The reaction NH2* + ethanedithiol → C2H5S2* + NH3 (ethanedithiol = 1,2-ethanedithiol) on amorphous Si3N4 with 4.3×10¹⁴ cm⁻² NH2 and 4.3×10¹⁴ cm⁻² NH (A = 1.16 nm² per cell) was studied in r2SCAN+rVV10 (remark: one patch of a glass that a learned potential made; the saddle covers only part of the step; the slab has a lower form), where its Bader partial charge on the reacting Si atom in the transition-state structure equals 3.09 e, its Bader partial charge on the reacting N atom in the transition-state structure equals -1.41 e, its Bader partial charge on the reacting S atom in the transition-state structure equals -0.58 e and its Bader partial charge on the reacting H atom in the transition-state structure equals 0.43 e.